Computed values

With r²SCAN+SOC, we obtain for Mg5AgSn4 (space group P4/mmm) (remark: doubtful) a density of states within about 0.4 eV of the Fermi level of 0.404 states/eV per atom.

With vdW-DF3-opt1, we obtain for BaMg6Ag4 (space group P-6m2) a density of states within about 0.4 eV of the Fermi level of 0.541 states/eV per atom.

With vdW-DF-cx, we obtain for the Fe_Cu defect (site 1 of 6) in Co2NiCu3 (space group P3m1) (16.7% Fe substitution) a density of states within about 0.4 eV of the Fermi level of 0.980 states/eV per atom and a largest spin moment on one atom of 2.327 μB.

With HSE06, we obtain for the Sr_Y defect (site 3 of 3) in ordered Mg0.5Zn1.5Y (space group P-3m1) (site fraction 1/12) a density of states within about 0.4 eV of the Fermi level of 0.416 states/eV per atom.

With PBEsol, we obtain for MgAg5Zn2 (space group I4/mcm) a density of states within about 0.4 eV of the Fermi level of 0.262 states/eV per atom.

Calculations on the Mn_Cr defect in CrRh7 (space group Fm-3m) (site fraction 1/4) with PBEsol yield a density of states within about 0.4 eV of the Fermi level of 1.135 states/eV per atom, a spin polarisation near the Fermi level of 14.55 % and a largest spin moment on one atom of 3.425 μB.

With r2SCAN, we obtain for Al2AsP (space group P4/mmm) (remark: doubtful) a density of states within about 0.4 eV of the Fermi level of 0.335 states/eV per atom.

With r²SCAN+rVV10, we obtain for the Pb_Mn defect in full-Heusler MnCo2Al (25% Pb substitution) a density of states within about 0.4 eV of the Fermi level of 0.671 states/eV per atom, a spin polarisation near the Fermi level of 9.94 %, a net spin moment of the cell of 14.86 μB and a largest spin moment on one atom of 3.190 μB.